DFT results

Task: estimate the DFT (r2SCAN) result for a (101̄1) slab of YIr₂O₆ (No. 162).
Answer: γ_surf 1.26 J m⁻²

Task: estimate the DFT (r2SCAN) result for a (111) slab of CuAl (No. 221).
Answer: γ_surf 1.12 J m⁻²

Q: What does r2SCAN+rVV10 give for Bi₃InS₆ (No. 11)?
A: The ΔH_f is -0.49 eV atom⁻¹.

Task: estimate the DFT (r2SCAN) result for TbFeAl (No. 38).
Answer: ΔH_f -0.28 eV atom⁻¹